DFT results

## SiO2/4H-SiC(1-100), Si atom (bonded to 3 C at 1.87 to 1.93 Å and 1 Si at 2.51 Å; 1.9 Å from the defect's centre; 5.4 Å into the 4H-SiC from the interface) at a C vacancy (charge -2; 5.6 Å into the 4H-SiC from the interface) in a stack
HSE06 ΔSCF results
remark: atoms' shifts narrowly missed their lab check; one small model of the interface; the frozen core made Si's shifts 12% too large in test molecules
ΔBE(Si 2p) vs. the interior average of defect-free 4H-SiC: -1.92 eV

## AlN, Ca_Al-Si_Al associate, charge 0, atom: Si with 4 N at 1.71 to 1.79 Å, part of the defect
PBEsol ΔSCF on r²SCAN geometries results
remark: such values missed their lab check; the frozen core may make Si's shifts 10 to 20% too large
Si 2p core-level shift with respect to Si_Al in the +1 charge state: -0.67 eV